Simulation summary

Q: What does HISS give for a dangling bond of O3≡Si• type near the SiO2/Si0.75Ge0.25(110) interface (Si0.75Ge0.25 strained to Si) (4.3 Å into the amorphous SiO2 from interface 2, total charge 0, reaction: Si-H + HCl → Si-Cl + H2) (remark: one path at one site in one model; an end point may not be fully relaxed; the reactants have a lower arrangement; not checked against measurements)?
A: The energy of the initial state relative to the neutral passivated site alone and HCl in the gas is 1.15 eV.